Calculated properties

With r²SCAN, we obtain for Cu3Ag3Zn2 (Amm2) a minimum Cu–Zn interatomic distance of 2.59 Å, a minimum Ag–Zn interatomic distance of 2.64 Å and a minimum Cu–Ag interatomic distance of 2.66 Å.
With r²SCAN, we obtain for Mn₂Pt₅In (#55) a minimum Mn–Pt interatomic distance of 2.69 Å and a minimum Pt–In interatomic distance of 2.74 Å.
Calculations on W₅Cr (#65) with r²SCAN yield a minimum W–Cr interatomic distance of 2.66 Å and a shortest W–W distance of 2.69 Å.
With r²SCAN, we obtain for ZrNiPtZn (#119) a minimum Ni–Zn interatomic distance of 2.74 Å, a minimum Zr–Ni interatomic distance of 2.74 Å and a minimum Zr–Pt interatomic distance of 2.74 Å.